Task: estimate the r²SCAN result for As-doped InP (F-43m, 3.1×10²⁰ cm⁻³, 1.56% of P sites substituted) (neutral dopants periodically arranged on sites of -43m symmetry, undoped lattice constants from r2SCAN+rVV10) (remark: not checked against measurements).
Answer: average As nearest-neighbor distance 2.608 angstrom, magnitude of the As off-centring from the lattice site 0.00 angstrom and mean undoped-host bond length at the substitution site 2.549 angstrom

Task: estimate the rev-vdW-DF2 result for the cleavage of SiH4* into SiH3* and H* on the (111) face of Ni/Si-terminated NiSi predosed with 1.9 Me-amd per square nanometre (1.54 nm² cell, Me-amd: N,N'-dimethylacetamidinate) (remark: not checked against measurements; an adsorbed state may be short-lived; the layer rearranges into a higher form than its reference, and a lower one may exist; the search may have missed a lower arrangement of the layer).
Answer: reaction energy relative to isolated adsorbed species, without coadsorbate interactions -0.96 eV

Q: What does PBE0-D3(BJ) on r2SCAN+rVV10 geometries give for one N2 molecule in amorphous Ga2O3 (at one cell's bottleneck, centred 1.81 Å from the nearest atom of the undisturbed glass, closest contact N to O 2.26 Å) (remark: not checked against measurements; a learned potential made the glass; bonds of the glass change; for the intact gas, which may also react with the glass; the barrier is only a lower bound for its path)?
A: The bottleneck energy of the easiest permeation path through the glass, relative to the permeant in vacuum is 3.62 eV and the bottleneck energy of the easiest diffusion path through the glass, relative to the most stable site is 2.69 eV.

Q: What does HSE06+D3(BJ) give for a Mo vacancy near the interface of amorphous SiO2 on monolayer MoS2 (3.1 Å into the monolayer MoS2 from interface 1, at a site bonded to 6 S) (remark: one site in one model; a broken-symmetry spin state; this method missed its lab check)?
A: The vertical charge transition level (+1 → 0, at the charge-+1 geometry) above the valence band edge of monolayer MoS2 is 0.36 eV, the structural relaxation energy after vertical charging, q = +1 to q = 0 is 0.28 eV, the vertical charge transition level (0 → +1, at the charge-0 geometry) above the valence band edge of monolayer MoS2 is -0.25 eV, the structural relaxation energy after vertical charging, q = 0 to q = +1 is 0.33 eV and the ΔQ (+1/0) is 8.4 amu^½ Å.

Q: What does rev-vdW-DF2 on r2SCAN+rVV10 geometries give for the reaction Si-O + HBr → Si-Br + H-O of one molecule with one Si-O bond in amorphous La2Si2O7 (at one 1.68 Å bond picked for a low transition state, with the attacked Si bonded to 4 O, and the leaving O to 2 Si and 1 La at angles of 115° and 122° to the bond) (remark: the same calculation in r2SCAN+rVV10 missed its lab check on reaction energies; a learned potential made the glass; other bonds change too; the search is unsure in glasses with a metal; the molecule splits at another bond first)?
A: The energy of reaction from the separated gas molecule and glass, negative when energetically favored is 0.84 eV.

Q: What does r2SCAN+rVV10 give for the reaction Hf(NMe2)4 → Hf(NMe2)3* + NMe2* (dissociative adsorption) on rutile SnO2(110), clean surface (periodic surface cell, 1.29 nm²) (remark: an electron probably moves on adsorption; charge probably enters the slab's conduction band, so it's sensitive to the k-mesh and method; its electronic state is in doubt; sensitive to the slab's thickness; the saddle covers only a later part of the step; the surface has already gained unpaired spins)?
A: The ZPE contribution to the surface reaction barrier Ea, referenced to the adsorbed reactant is -0.02 eV.

Task: estimate the r²SCAN result for Cl on C's site next to Mg on Si's site in 4H-SiC [P63mc] (4H polytype, charge +1, on the C site with 4 Si at 1.89 Å and the Si site with 4 C at 1.89 to 1.90 Å).
Answer: atoms-in-molecules (AIM) charge of one silicon atom 3.8 Å from the defect's center 2.73 e, atoms-in-molecules (AIM) charge of one carbon atom 4.0 Å from the defect's center -2.73 e and average Bader charge of 2 C atoms 4.1 Å from the defect center -2.74 e

Task: estimate the HSE06-D3(BJ)//r2SCAN+rVV10 result for the etch step H(g) → H (on the site's own Si), with the surface's Si-Si parted (the first reaction of H• near the Si-Si back bond of (*Si)(*SiF)SiF2; once the site has reacted with 1 F2) on (110) surface of silicon with every outermost atom terminated by a single fluorine atom (supercell cross-section 1.25 nm²) (remark: its k-points omit Γ, so the gap may be too wide).
Answer: theoretical Eg of the thin slab before reaction, surface states included 2.45 eV, E_HOMO − E_vac of the slab before reaction -7.45 eV, position of the slab's lowest empty level prior to reaction, with the vacuum level set to zero -4.99 eV and theoretical post-reaction thin-slab bandgap (products adsorbed, surface states included) 1.40 eV

Task: estimate the harmonic transition-state theory on optB88-vdW//rev-vdW-DF2 result for the reaction Al(C2H5)3* + RuCl4* → Al(C2H5)3Cl* + RuCl3* on Al/Ru-terminated RuAl(110) (remark: the same calculation in rev-vdW-DF2 missed its lab check on barriers; close to its periodic image, so may depend on the cell's size; the path's real top is probably higher; only an estimate, as no saddle converged; further bonds break past the saddle).
Answer: log10 of the forward rate constant in s⁻¹ at 200 °C, per site at unit coverages -6.9, log10 of the forward rate constant in s⁻¹ at 300 °C, per site at unit coverages -3.4 and log10 of the forward rate constant in s⁻¹ at 400 °C, per site at unit coverages -1.0

Task: estimate the transition-state theory with Eckart tunneling on PW6B95-D3(BJ)//ωB97X-D3(BJ) result for the Ti(CH2)Cl3 + OH abstraction channel of the gas-phase O + Ti(CH3)Cl3 reaction (remark: not checked against measurements; a lower saddle may exist).
Answer: log10 rate constant (cm3 molecule-1 s-1, 100 °C, high-P limit) -13.4, log10 rate constant (cm3 molecule-1 s-1, 200 °C, high-P limit) -13.1, log10 rate constant (cm3 molecule-1 s-1, 300 °C, high-P limit) -12.9 and log10 rate constant (cm3 molecule-1 s-1, 400 °C, high-P limit) -12.7

Q: What does TASK give for C on O's site with added H near the interface of amorphous Al2O3 on amorphous InGaZn4O7 (0.3 Å into the amorphous Al2O3 from interface 1) (remark: one site in one model; the passivant doesn't stay bonded at the defect; a nearby site is lower; a lower state of another sort isn't counted; includes a wider rearrangement of the stack; an unsure charge correction; the same calculation in HSE06 missed its lab check)?
A: The defect level (+7/+3) above EV of a-InGaZn4O7 is 1.07 eV.

Task: estimate the LAK on r2SCAN geometries result for an O atom (bonded to 2 In and 1 Ga; 2.92 Å from the defect) at an O vacancy holding two H (charge 0; as two H on metals; the missing O was bonded to 3 Ga; nearest metals Ga at 1.9 Å, Ga at 2.3 Å, Ga at 2.7 Å, Ga at 3.0 Å and Ga at 3.3 Å) in amorphous In-Ga oxide (In:Ga = 1:2) (remark: such values missed their lab check; a learned potential made the glass; includes a lasting rearrangement of the glass).
Answer: C_Q (e²qQ/h) of ¹⁷O 4.47 MHz

Task: estimate the HSE06 on r2SCAN geometries result for an In atom (bonded to 6 O; 3.15 Å from the defect) at interstitial H (charge +1; as a hydroxyl; nearest metals In at 2.4 Å, In at 2.4 Å, In at 2.8 Å, In at 2.9 Å and In at 2.9 Å) in amorphous In-Ga oxide (In:Ga = 3:1) (remark: such values missed their lab check, which had only other elements; a learned potential made the glass).
Answer: ¹¹⁵In quadrupolar coupling constant C_Q -296 MHz

Task: estimate the r2SCAN-D4/SMD//B3LYP-D4 result for the aqueous cleavage of the B-O bond of BF2-OSi(OH)3 (a cluster model of borosilicate glass) by HF with H3PO4 (3 further explicit waters, etchant at 1 mol/L, its parts already together, associative path) (remark: this method missed its lab check).
Answer: G(reactant complex) − G(separated reactants) at 25 °C 5.1 kJ/mol, free energy of intermediate 1 (adduct) at 25 °C with respect to the separated reactants -50.6 kJ/mol, relative free energy at 25 °C of the adduct formed as the second intermediate, with the sum of the isolated reactants set to zero -35.2 kJ/mol and free energy of the product complex with respect to the isolated reactants at 25 °C -40.4 kJ/mol

Task: estimate the HSE06 result for the Si-In pair (SiHf–InHf) in monoclinic HfO2 (charge 0, spin 1/2, about C1 symmetry, nucleus: O with 1 O at 2.10 Å and 3 Hf at 2.10 to 2.16 Å, 2.1 Å from the atom with the most spin) (remark: a lower, rearranged state exists).
Answer: ¹⁷O hyperfine coupling (Axx + Ayy + Azz)/3 -78.0 MHz, uniaxial hyperfine constant b of the oxygen-17 nucleus (A∥ = a + 2b) -75.8 MHz, ¹⁷O CQ -6.11 MHz, ηQ 0.21, Voronoi atomic spin population ρ 0.457 electrons and integrated s spin density inside the atomic PAW sphere 0.013 electrons

Task: estimate the r2SCAN + transition-state theory with a kT/h prefactor result for a germanium dangling bond back-bonded to three germanium atoms near the interface of GeO2 with Ge(001) (0.9 Å into the Ge from interface 1, total charge 0, reaction: among the atoms of Ge• + NH3, a step that breaks Ge-Ge and N-H and forms Ge-H and Ge-N) (remark: one path at one site in one model; a more direct path may be much lower; may include a change elsewhere in the stack; more than one step, with one saddle converged; not checked against measurements).
Answer: base-10 logarithm of the zero-point-corrected forward rate in s⁻¹ at 125 °C -14.2 and base-10 logarithm of the zero-point-corrected forward rate in s⁻¹ at 400 °C -2.9

Task: estimate the r2SCAN+rVV10//rev-vdW-DF2 result for the reaction Al(CH3CH(CH2)CH3)3* → Al(CH3CH(CH2)CH3)2* + CH3CH(CH2)CH3* on Al/Ni-terminated NiAl(110) precovered with 1.8 CH3CH(CH2)CH3 per nm² (cell cross-section 1.64 nm^2) (remark: the same calculation in rev-vdW-DF2 missed its lab check on clean surfaces' barriers; the clean surface's value is doubtful).
Answer: ETS(covered) − ETS(clean), both relative to the gas phase -0.02 eV

Q: What does r²SCAN give for interstitial B at the (211) twin boundary in C11b MoSi2 (energetically preferred interstitial position, 0.85 nm² of boundary area per solute atom) (remark: not checked against measurements)?
A: The E_seg relative to a bulk MoSi2 interstitial site (negative = bound) is -1.21 eV.

Q: What does HSE06 on r2SCAN+rVV10 geometries give for BaO:Ca (rock salt, 2 Ca_Ba in 16 f.u.) (one quasi-random cell, stress-free, space group Fmmm) (remark: not checked against measurements; its symmetry isn't settled)?
A: The theoretical bandgap energy is 3.34 eV.

Task: estimate the PBEsol result for Ru on Ta(110)-supported pseudomorphic bilayer Ti (one adatom) (remark: not checked against measurements; the added element's arrangement is assumed).
Answer: E_exch, barrier for swapping with a top-layer atom 0.872 eV

Task: estimate the PBEsol on HSE06 geometries result for Si on Y's site next to Si on Y's site in cubic Y2O3 [Ia-3] (charge +1, spin 1/2, on the Y site with 6 O at a mean 2.28 Å and the Y site with 6 O at a mean 2.28 Å, about C1 symmetry, nucleus: Y with 6 O at 2.17 to 2.56 Å, with the most spin) (remark: this charge is never the stable one).
Answer: Voronoi atomic spin population ρ 0.255 electrons

Task: estimate the HSE06 ΔSCF on r2SCAN+rVV10 geometries result for a surface O atom (bonded to Si, and to V of the adsorbate; 0.1 Å above the adsorbate-free surface's top heavy atom) beside the adsorbed product of the step O-VOCl2* + H2O → O-VOCl(OH)* + HCl (earlier: VOCl3 binds at O-H and loses Cl as HCl) on α-cristobalite SiO2(101) with 4.9 Q³ silanols/nm² (coverage 0.61 × 10¹⁴ cm⁻²) (remark: its lab check passed, but had no case like this; the product may have lower forms).
Answer: BE(O 1s) relative to E_vac of the surface prior to adsorption (single-line experimental calibration) 537.59 eV and binding energy offset of the oxygen 1s photoemission peak from the substrate's own peak -0.37 eV

Q: What does ωB97X-D3(BJ) give for the transition state of the gas-phase protolysis WO2Cl2 + H2O2 → WO2(OOH)Cl + HCl (singlet path)?
A: The d(W–Cl) of the breaking bond is 2.67 angstrom, the Mayer bond index of the breaking W···Cl bond is 0.45, the d(H–O) of the breaking bond is 1.29 angstrom, the Mayer bond index of the breaking H···O bond is 0.36, the bond-forming W···O distance is 2.09 angstrom and the MBO of the forming W–O bond is 0.76.

Q: What does PBEsol give for a kink in the A step (close-packed, with a square microfacet) on the (111) surface of Pt [Fm-3m] (unreconstructed, from the vicinal (659) surface with kinks 9.7 Å apart and terraces 9.1 Å wide, mean over the Pt atoms with 7 neighbours within 3.32 Å)?
A: The displacement Δz from the ideal bulk site along the outward normal of the vicinal surface is -0.20 angstrom, the average relative bond-length change Δd/d_bulk is -2.6 % and the occupied d-band center relative to the Fermi level is -2.65 eV.